formula & system & method & remark & reaction energy to the adsorbed products [eV] & E_rxn, separated final state [eV] & reaction energy for desorption of the gaseous product [eV] \\
\hline
hydroxylated monoclinic HfO₂(-111) surface with 2.3 terminal and 2.3 bridging OH groups per nm² & reaction C4H9S* + H* → BuSH at a full inhibitor layer of butanethiol (bound by BuSH + OH* → C4H9S* + H2O; 3.8 per nm²), 1.31 nm² cell & ωB97M-V//r2SCAN+rVV10 & r2SCAN+rVV10 missed its lab check on layers' densities and losses & 0.67 & 2.07 & 1.40 \\